Simulation summary

1. MgZn2Se3 (space group I-4m2), (100) surface, 6.1 Å film: HSE06 hybrid DFT theoretical VBM–CBM gap 3.0 eV
2. MoSnTe4 (space group P-6m2): DFT-LDA (remark: doubtful) electronic density of states near the Fermi level (within about 0.4 eV) 0.398 states/eV per atom
3. WNb3Se8, 2D sheet: HSE06 hybrid DFT vacuum work function 5.6 eV
4. Ni3Rh (space group Pm-3m), (1 1 1) face, 6.2 Å film: HSE06 hybrid DFT (remark: doubtful) vacuum work function 4.3 eV
5. Mg4Rh2AuCu (space group R-3m), Cd substituting for Mg (14-fold site), 1 in 16: r²SCAN+SOC (remark: doubtful: it includes the strain energy of another functional's geometry) substitutional energy 0.6 eV
6. SnNb5 (space group Cmmm), (1 0 0) face, 6.9 Å film: r²SCAN+SOC electronic density of states near the Fermi level (within about 0.2 eV) 1.025 states/eV per atom
7. ScNaRb2Br6 (space group I4/m), neutral Br interstitial (Br(i)), 30-atom cell: DD-RSH-CAM (remark: doubtful) theoretical largest spacing between adjacent energy levels near the Fermi level 3.205 eV
8. Hf3Ti2C2N3 (space group Imm2), (010) surface, 6.7 Å film: HSE12 (remark: doubtful: it includes the strain energy of another functional's geometry) surface formation energy 1.6 J m-2